Calculated properties

Q: What does r2SCAN give for Na3Pa2NbN6 [C2/m]?
A: The EFG Vzz (Pa) is 66.0 ×10²¹ V/m², the protactinium electric field gradient (EFG) asymmetry parameter is 0.02, the EFG Vzz (Nb) is 7.01 ×10²¹ V/m², the niobium electric field gradient (EFG) asymmetry parameter is 0.00, the magnitude of CQ(Nb) is 54.2 MHz and the frequency of the uppermost Nb NQR line is 9.04 MHz.

Task: estimate the r2SCAN result for Ag3TaS4 [Pmn2_1].
Answer: EFG Vzz (Ta) 1.46 ×10²¹ V/m², tantalum electric field gradient (EFG) asymmetry parameter 0.05, magnitude of CQ(Ta) 112 MHz and frequency of the uppermost Ta NQR line 24.0 MHz

Q: What does r2SCAN give for Fe3Rh4Zn [Pmmm]?
A: The EFG Vzz (Zn) is -1.21 ×10²¹ V/m², the zinc electric field gradient (EFG) asymmetry parameter is 0.23, the magnitude of CQ(Zn) is 3.56 MHz and the frequency of the uppermost Zn NQR line is 1.06 MHz.

Task: estimate the r²SCAN+rVV10 result for C6H12N2O2S [P-1].
Answer: EFG Vzz (S) 21.8 ×10²¹ V/m², sulfur electric field gradient (EFG) asymmetry parameter 0.46, magnitude of CQ(S) 36.5 MHz and frequency of the uppermost S NQR line 18.9 MHz

Task: estimate the r2SCAN result for RbBa2ReN4 [P2_1].
Answer: EFG Vzz (Rb) -5.03 ×10²¹ V/m², rubidium electric field gradient (EFG) asymmetry parameter 0.24, magnitude of CQ(Rb) 16.2 MHz, frequency of the uppermost Rb NQR line 8.20 MHz, EFG Vzz (Re) 11.0 ×10²¹ V/m² and rhenium electric field gradient (EFG) asymmetry parameter 0.31

Task: estimate the r2SCAN result for Hf2InN [R-3m].
Answer: EFG Vzz (Hf) 7.28 ×10²¹ V/m², hafnium electric field gradient (EFG) asymmetry parameter 0.00, magnitude of CQ(Hf) 593 MHz, frequency of the uppermost Hf NQR line 127 MHz, EFG Vzz (In) -24.2 ×10²¹ V/m² and indium electric field gradient (EFG) asymmetry parameter 0.00

Q: What does r2SCAN give for LiYSe2 [R-3m]?
A: The EFG Vzz (Se) is -0.35 ×10²¹ V/m² and the selenium electric field gradient (EFG) asymmetry parameter is 0.00.

Q: What does r²SCAN+U give for BaV2F6 [P-31m]?
A: The EFG Vzz (Ba) is -9.31 ×10²¹ V/m², the barium electric field gradient (EFG) asymmetry parameter is 0.00, the magnitude of CQ(Ba) is 53.1 MHz, the frequency of the uppermost Ba NQR line is 26.6 MHz, the EFG Vzz (V) is 0.42 ×10²¹ V/m² and the vanadium electric field gradient (EFG) asymmetry parameter is 0.00.

Task: estimate the r2SCAN result for Pd8Zn2In [C2/m].
Answer: EFG Vzz (Zn) -1.56 ×10²¹ V/m², zinc electric field gradient (EFG) asymmetry parameter 0.16, magnitude of CQ(Zn) 4.60 MHz, frequency of the uppermost Zn NQR line 1.37 MHz, EFG Vzz (In) -4.31 ×10²¹ V/m² and indium electric field gradient (EFG) asymmetry parameter 0.63

Q: What does r2SCAN give for Li3Pb2US6 [C2/m]?
A: The EFG Vzz (Pb) is 2.71 ×10²¹ V/m² and the lead electric field gradient (EFG) asymmetry parameter is 0.64.

Q: What does r²SCAN+rVV10 give for NaTlMgI4 [P2_1/m]?
A: The EFG Vzz (Mg) is 0.49 ×10²¹ V/m², the magnesium electric field gradient (EFG) asymmetry parameter is 0.24, the magnitude of CQ(Mg) is 2.35 MHz and the frequency of the uppermost Mg NQR line is 0.696 MHz.

Task: estimate the r2SCAN result for MoCr2C [Cmcm].
Answer: EFG Vzz (Mo) -4.58 ×10²¹ V/m², molybdenum electric field gradient (EFG) asymmetry parameter 0.90, magnitude of CQ(Mo) 2.44 MHz, frequency of the uppermost Mo NQR line 0.656 MHz, EFG Vzz (Cr) -1.64 ×10²¹ V/m² and chromium electric field gradient (EFG) asymmetry parameter 0.44

Q: What does r²SCAN+rVV10 give for Ba3Sr2Au4Zn2 [P-3m1]?
A: The EFG Vzz (Sr) is 1.51 ×10²¹ V/m², the strontium electric field gradient (EFG) asymmetry parameter is 0.00, the magnitude of CQ(Sr) is 11.2 MHz, the frequency of the uppermost Sr NQR line is 1.86 MHz, the EFG Vzz (Zn) is 7.96 ×10²¹ V/m² and the zinc electric field gradient (EFG) asymmetry parameter is 0.00.

Task: estimate the r²SCAN+rVV10 result for Cs2ScGaTe4 [Fddd].
Answer: EFG Vzz (Te) 36.7 ×10²¹ V/m² and tellurium electric field gradient (EFG) asymmetry parameter 0.04

Q: What does r2SCAN give for Cu4AuZn8 [I4/mmm]?
A: The EFG Vzz (Cu) is -3.96 ×10²¹ V/m², the copper electric field gradient (EFG) asymmetry parameter is 0.32, the magnitude of CQ(Cu) is 21.1 MHz and the frequency of the uppermost Cu NQR line is 10.7 MHz.

Q: What does r²SCAN+rVV10 give for Rb2SiOSe2 [C2/m]?
A: The EFG Vzz (Si) is 2.94 ×10²¹ V/m², the silicon electric field gradient (EFG) asymmetry parameter is 0.28, the EFG Vzz (O) is 6.49 ×10²¹ V/m², the oxygen electric field gradient (EFG) asymmetry parameter is 0.87, the magnitude of CQ(O) is 4.02 MHz and the frequency of the uppermost O NQR line is 1.09 MHz.